Calculated properties

| compound | space group | functional | remark | result |
|---|---|---|---|---|
| La6Cr6P17 | #42 | DFT (PBE) | - | volume 19.8 Å^3/atom |
| Li7In | #2 | hybrid DFT (HSE06) | without LO-TO splitting | highest Γ-point phonon frequency 348 1/cm |
| Ti2N2Te | P-3m1 | RPA@r2SCAN | - | heat of formation -1.14 eV per atom |
| CS2 | P42/mnm | HSE06+BSE | - | exciton binding energy (lowest direct state) 2.881 eV; energy of the lowest optically active exciton 3.235 eV |